r2SCAN+U predicts that MnTi2O5 (C2/c) (at 600 K) has a median phonon MFP for thermal transport of 11 nm, a median v_g of heat-carrying phonons of 3.7 km s⁻¹ and a median τ_ph (heat carriers) of 2.4 ps.